At the r2SCAN+rVV10 level, the band of the antisymmetric Si-O stretch of O bonded to C and Si (mixed with the skeletal bend at Si bonded to C and three O; 2 modes per cell) at the reacting site after the step O-H* + Si(nPr)(OMe)3 → O-Si(nPr)(OMe)2* + MeOH on α-cristobalite SiO2(101) with 4.9 single silanols per nm² (1.6 nm² cell) (remark: the product may have lower forms) shows an average length of the stretching bonds of 1.642 angstrom, a k_∥ (Cartesian, interatomic, along the bond) of 23.5 eV/Å² and a contrib. of named motion to band of 29 %. At the rev-vdW-DF2 level, the band of the Si-N stretch of NH2 bonded to Hf and Si (one mode per cell) at the reacting site after the step N-Hf(NH2)(NEtMe)2* + NH3 → N-Hf(NH2)2(NEtMe)* + HNEtMe (earlier: Hf(NEtMe)4 binds at N-H and loses NEtMe as HNEtMe, then NH3 replaces the grafted group's NEtMe with NH2, releasing HNEtMe) on NH2/NH-terminated β-Si3N4(0001) (6.0 NH2 nm⁻², 6.0 NH nm⁻²) (1.5 nm² supercell) (remark: the product may have lower forms) shows an average length of the stretching bonds of 1.772 angstrom.